{"formula": "FeW3", "sg": "R-3m", "xc": "LDA", "density of states within about 0.2 eV of the Fermi energy [states/eV per atom]": 0.850, "average vF [10⁵ m/s]": 4.451, "spin polarization around the Fermi energy [%]": 22.53, "max. atomic spin moment ms [μ_B]": 1.881}
{"formula": "VGeSi", "sg": "Fdd2", "xc": "AM05", "density of states within about 0.2 eV of the Fermi energy [states/eV per atom]": 0.605}
{"formula": "Pb5C3Ge2", "sg": "R3m", "case": "external pressure of 2.5 GPa", "xc": "PBEsol", "density of states within about 0.2 eV of the Fermi energy [states/eV per atom]": 0.290}
{"formula": "Al2FeRu", "sg": "P4/mmm", "case": "external pressure of 4 GPa", "xc": "r2SCAN", "density of states within about 0.2 eV of the Fermi energy [states/eV per atom]": 0.755, "average vF [10⁵ m/s]": 3.694, "spin polarization around the Fermi energy [%]": -53.71}
{"formula": "ScN", "sg": "Fm-3m", "xc": "LDA", "density of states within about 0.2 eV of the Fermi energy [states/eV per atom]": 0.036, "G_VRH [GPa]": 175.4, "E_VRH [GPa]": 419.1, "elastic stiffness constant C11 [GPa]": 465.7, "elastic stiffness constant C12 [GPa]": 110.5, "elastic stiffness constant C44 [GPa]": 173.9}
{"formula": "GaInPSb", "sg": "R3m", "case": "shear strain of +6.75% between the [0001] and [1-100] directions", "xc": "PBE", "density of states within about 0.2 eV of the Fermi energy [states/eV per atom]": 0.162, "average vF [10⁵ m/s]": 3.602, "E_strained − E_unstrained [meV/atom]": 8.653, "shear stress τ [GPa]": 1.418}
{"formula": "Nb3Hf2", "sg": "Fmmm", "case": "-0.75% (100) biaxial strain", "xc": "MS2", "density of states within about 0.2 eV of the Fermi energy [states/eV per atom]": 1.568}
{"formula": "ZnMgSe2", "sg": "P4/mmm", "case": "shear strain of +2.25% between the [110] and [001] directions", "xc": "PBEsol", "remark": "doubtful", "density of states within about 0.2 eV of the Fermi energy [states/eV per atom]": 0.108}
{"formula": "Ni", "sg": "Im-3m", "case": "external pressure of 10 GPa", "xc": "r2SCAN", "density of states within about 0.2 eV of the Fermi energy [states/eV per atom]": 1.595, "average vF [10⁵ m/s]": 3.325}
{"formula": "SnNiAg2", "sg": "Pm", "xc": "PBEsol", "density of states within about 0.2 eV of the Fermi energy [states/eV per atom]": 0.438}
{"formula": "Al2Ag2Sr", "sg": "I4/mmm", "xc": "PBEsol", "density of states within about 0.2 eV of the Fermi energy [states/eV per atom]": 0.510}
{"formula": "Rh", "sg": "Fm-3m", "xc": "PBE", "density of states within about 0.2 eV of the Fermi energy [states/eV per atom]": 1.382, "average vF [10⁵ m/s]": 5.811, "G_VRH [GPa]": 147.9, "E_VRH [GPa]": 371.2, "elastic stiffness constant C11 [GPa]": 401.4, "elastic stiffness constant C12 [GPa]": 178.6, "observed": "shear modulus 147 GPa (fcc, 298 K, annealed), Young's modulus 372 GPa (fcc), C11 413 GPa (single crystal), C12 194 GPa (fcc, 300 K)"}